We ran r2SCAN meta-GGA on monoclinic Al$_{3}$CuAg$_{2}$ (Pm) and found that its N(E) within ~0.2 eV of E$_{F}$ is 0.295 states/eV per atom, its direction-averaged ω$_{p}$ is 6.241 eV and its bulk resistivity × MFP, directional mean is 12.38 10⁻¹⁶ Ω m². When BaCu2P4 (I4/mmm) is calculated with r2SCAN+SOC, the N(E) within ~0.2 eV of E$_{F}$ is 0.317 states/eV per atom. We ran optB88-vdW on orthorhombic AlAuTa$_{2}$ (Cmm2) and found that its N(E) within ~0.2 eV of E$_{F}$ is 0.525 states/eV per atom and its avg. Fermi velocity v$_{F}$ is 3.976 10⁵ m/s. When monoclinic SnZrS$_{2}$Se$_{2}$ (Cm) is calculated with GAM, the N(E) within ~0.2 eV of E$_{F}$ is 0.123 states/eV per atom. We ran rev-vdW-DF2 on cubic iron monosilicide (FeSi) (Pm$\bar{3}$m) ((111) plane strained biaxially by -2%) and found that its N(E) within ~0.2 eV of E$_{F}$ is 0.342 states/eV per atom, its avg. Fermi velocity v$_{F}$ is 1.572 10⁵ m/s, its energy difference ΔE with respect to the unstrained lattice is 9.216 meV/atom and its average in-plane stress (σ$_{xx}$ + σ$_{yy}$)/2 (tensile > 0) is -7.725 GPa. When orthorhombic Ir$_{3}$Rh (Cmmm) is calculated with BEEF-vdW, the N(E) within ~0.2 eV of E$_{F}$ is 1.146 states/eV per atom and the avg. Fermi velocity v$_{F}$ is 5.561 10⁵ m/s. When tetragonal Zn$_{2}$PtSrSi (I4mm) is calculated with GGA-PBEsol, the N(E) within ~0.2 eV of E$_{F}$ is 0.356 states/eV per atom, the Hill shear modulus is 35.44 GPa, the E$_{Hill}$ is 93.62 GPa, the elastic modulus C$_{11}$ is 142.4 GPa, the elastic modulus C$_{12}$ is 32.82 GPa and the elastic modulus C$_{13}$ is 75.87 GPa. We ran HSE06 hybrid DFT on orthorhombic HgAu$_{2}$Te$_{2}$ (Pmmn) (remark: doubtful) and found that its N(E) within ~0.2 eV of E$_{F}$ is 0.352 states/eV per atom. We ran HSE06 hybrid DFT on tetragonal RhLaCa$_{2}$Sr (P4/mmm) and found that its N(E) within ~0.2 eV of E$_{F}$ is 0.705 states/eV per atom. We ran r2SCAN+rVV10 on cubic InCuSc (F$\bar{4}$3m) and found that its N(E) within ~0.2 eV of E$_{F}$ is 1.061 states/eV per atom and its avg. Fermi velocity v$_{F}$ is 2.942 10⁵ m/s. When tetragonal V$_{2}$TiSi$_{2}$ (P4/mbm) is calculated with GGA-PBEsol, the N(E) within ~0.2 eV of E$_{F}$ is 0.379 states/eV per atom, the Hill shear modulus is 125.2 GPa, the E$_{Hill}$ is 306.7 GPa, the elastic modulus C$_{11}$ is 363.4 GPa, the elastic modulus C$_{12}$ is 111.3 GPa and the elastic modulus C$_{13}$ is 108.7 GPa. We ran SOGGA on In5Sn (Cmmm) (remark: doubtful) and found that its N(E) within ~0.2 eV of E$_{F}$ is 0.420 states/eV per atom. When trigonal Lu$_{3}$N$_{2}$ (P$\bar{3}$m1) (at the lattice parameters of Sc$_{3}$N$_{2}$) is calculated with optB88-vdW, the N(E) within ~0.2 eV of E$_{F}$ is 0.246 states/eV per atom. We ran GGA-PBEsol on rhombohedral Mo$_{2}$Si$_{3}$C$_{5}$ (R3m) (uniaxial strain ε = -1.5% along [0001]) and found that its N(E) within ~0.2 eV of E$_{F}$ is 0.336 states/eV per atom, its energy difference ΔE with respect to the unstrained lattice is 3.306 meV/atom and its uniaxial tensile stress (negative in compression) is -6.311 GPa. We ran GGA-PBEsol on PtNiSi (P3m1) (+3.6% uniaxial strain along [1-100], other dimensions held) and found that its N(E) within ~0.2 eV of E$_{F}$ is 0.429 states/eV per atom, its direction-averaged ω$_{p}$ is 5.229 eV, its bulk resistivity × MFP, directional mean is 11.10 10⁻¹⁶ Ω m², its energy difference ΔE with respect to the unstrained lattice is 15.67 meV/atom and its uniaxial tensile stress (negative in compression) is 10.11 GPa. We ran GGA-PBEsol on C54 TiGe2 (Fddd) (+2% biaxial strain in the (100) plane) and found that its N(E) within ~0.2 eV of E$_{F}$ is 0.392 states/eV per atom, its energy difference ΔE with respect to the unstrained lattice is 11.37 meV/atom and its average in-plane stress (σ$_{xx}$ + σ$_{yy}$)/2 (tensile > 0) is 5.461 GPa. When Ta4GaSi (I422) (on the lattice of Zr4GaSi) is calculated with GGA-PBEsol, the N(E) within ~0.2 eV of E$_{F}$ is 0.643 states/eV per atom, the direction-averaged ω$_{p}$ is 3.074 eV, the ħω_p,ab is 2.183 eV, the ħω_p,c is 4.338 eV, the bulk resistivity × MFP, directional mean is 18.65 10⁻¹⁶ Ω m² and the (ρλ)_ab is 32.20 10⁻¹⁶ Ω m². When Ba4PtP (P2/m) (+1% biaxial strain in the (010) plane, other dimensions held) is calculated with r2SCAN meta-GGA, the N(E) within ~0.2 eV of E$_{F}$ is 0.630 states/eV per atom. We ran r2SCAN+SOC on monoclinic AgCa$_{4}$As (P2/m) and found that its N(E) within ~0.2 eV of E$_{F}$ is 0.508 states/eV per atom. We ran r2SCAN meta-GGA on orthorhombic Ga$_{2}$AlCa (Cmcm) and found that its N(E) within ~0.2 eV of E$_{F}$ is 0.342 states/eV per atom. When CuAl2-type In$_{2}$Cu (I4/mcm) is calculated with HSE06 hybrid DFT, the N(E) within ~0.2 eV of E$_{F}$ is 0.277 states/eV per atom. We ran DFT-LDA on rhombohedral GaNiCuBa (R3m) and found that its N(E) within ~0.2 eV of E$_{F}$ is 0.698 states/eV per atom and its avg. Fermi velocity v$_{F}$ is 4.288 10⁵ m/s. We ran GGA-PBEsol on MgY2N (P63/mmc) and found that its N(E) within ~0.2 eV of E$_{F}$ is 1.028 states/eV per atom, its Hill shear modulus is 14.18 GPa, its E$_{Hill}$ is 39.64 GPa, its elastic modulus C$_{11}$ is 125.0 GPa, its elastic modulus C$_{12}$ is 53.49 GPa and its elastic modulus C$_{13}$ is 28.00 GPa. We ran LDA (VWN) on orthorhombic CuV$_{3}$ (Cmmm) and found that its N(E) within ~0.2 eV of E$_{F}$ is 0.944 states/eV per atom and its avg. Fermi velocity v$_{F}$ is 3.187 10⁵ m/s. We ran HSE06 hybrid DFT on hexagonal SnCuHf (P6$_{3}$mc) (uniaxial strain ε = +2% along [1$\bar{1}$00]) and found that its N(E) within ~0.2 eV of E$_{F}$ is 0.223 states/eV per atom, its energy difference ΔE with respect to the unstrained lattice is 3.577 meV/atom and its uniaxial tensile stress (negative in compression) is 3.069 GPa. When trigonal SiWCN (P3m1) is calculated with GGA-PBEsol, the N(E) within ~0.2 eV of E$_{F}$ is 0.641 states/eV per atom, the avg. Fermi velocity v$_{F}$ is 2.737 10⁵ m/s, the Hill shear modulus is 126.0 GPa, the E$_{Hill}$ is 325.8 GPa, the elastic modulus C$_{11}$ is 459.6 GPa and the elastic modulus C$_{12}$ is 131.6 GPa. We ran OFR2 on cubic W$_{5}$Ti$_{3}$ (Im$\bar{3}$m) and found that its N(E) within ~0.2 eV of E$_{F}$ is 1.292 states/eV per atom. We ran GGA-PBEsol on cubic Pb$_{4}$Cr (Im$\bar{3}$m) (remark: not the ground state) and found that its N(E) within ~0.2 eV of E$_{F}$ is 0.638 states/eV per atom, its spin polarisation of the electronic states near the Fermi level is 50.57 %, its Hill shear modulus is 15.67 GPa, its E$_{Hill}$ is 42.33 GPa, its elastic modulus C$_{11}$ is 85.47 GPa and its elastic modulus C$_{12}$ is 28.25 GPa. When Sr2Cd4AlInSi2 (C2) is calculated with r2SCAN+SOC, the N(E) within ~0.2 eV of E$_{F}$ is 0.215 states/eV per atom. When tetragonal Pt$_{4}$Ti$_{3}$ (I4/mmm) (at the lattice parameters of Ti$_{3}$Cu$_{4}$) is calculated with HISS, the N(E) within ~0.2 eV of E$_{F}$ is 0.582 states/eV per atom. We ran PBEsol+SOC on cubic gallium monoselenide (GaSe) (Fm$\bar{3}$m) and found that its N(E) within ~0.2 eV of E$_{F}$ is 0.415 states/eV per atom and its avg. Fermi velocity v$_{F}$ is 9.867 10⁵ m/s. We ran r2SCAN+rVV10 on Mn2FeSi (F-43m) (remark: not the ground state) and found that its N(E) within ~0.2 eV of E$_{F}$ is 0.507 states/eV per atom, its avg. Fermi velocity v$_{F}$ is 3.846 10⁵ m/s, its spin polarisation of the electronic states near the Fermi level is 23.40 % and its largest local magnetic moment (spin contribution) is 3.299 μ_B.